Simulation summary

r²SCAN gives the (10-11) surface of SrPd2Cu3 [P6/mmm] (outermost layer a half-occupied layer of Cu, subsurface Pd) an outward shift δz of outer Cu atoms with respect to mid-slab of -0.20 Å. r²SCAN gives the (001) surface of chromium(III) phosphide [Pnma] (outermost layer P, subsurface Cr) an outward shift δz of outer P atoms with respect to mid-slab of -0.04 Å. r²SCAN gives the (100) surface of CoSbS [Pbca] (ending in SbS over Co) an outward shift δz of outer Sb atoms with respect to mid-slab of 0.01 Å and an outward shift δz of outer S atoms with respect to mid-slab of -0.09 Å. r²SCAN predicts that the (111) surface of rock-salt scandium monosulphide (outermost layer a half-occupied layer of Sc, subsurface S) has an outward shift δz of outer Sc atoms with respect to mid-slab of -0.33 Å. r²SCAN gives the (100) surface of Ge2SiO6 [C2/c] (ending in half a plane of Ge2O2 over 2 O) an outward shift δz of outer O atoms with respect to mid-slab of -0.17 Å and an outward shift δz of outer Ge atoms with respect to mid-slab of -0.86 Å. r²SCAN gives the (101) surface of Nb5Ga3 [I4/mcm] (outermost layer Nb, subsurface Ga) an outward shift δz of outer Nb atoms with respect to mid-slab of -0.41 Å. r²SCAN gives the (001) surface of Ca3Zn [Cmcm] (outermost layer Ca, subsurface CaZn) an outward shift δz of outer Ca atoms with respect to mid-slab of -0.18 Å. r2SCAN+rVV10 predicts that the (11-20) surface of Mg4CdTe5 [P3m1] (outermost layer Mg4CdTe5, subsurface Mg4CdTe5) has an outward shift δz of outer Mg atoms with respect to mid-slab of -0.54 Å and an outward shift δz of outer Cd atoms with respect to mid-slab of -0.54 Å.